PtAg₃ (Pm-3m) | TASK (remark: not checked against measurements) | product ρλ of resistivity and mean free path (constant mean free path): 10.7 ×10⁻¹⁶ Ω m²
Σ3 (111)[1-10] symmetric tilt grain boundary (coherent twin) in fcc Ag | PBEsol + Landauer transport (remark: the same calculation in r2SCAN missed its lab check) | specific resistance: 0.0145 fΩ m² | mean electron reflection probability: 1.23 % | Landauer conductance per area: 0.8520 ×10¹⁵ S/m²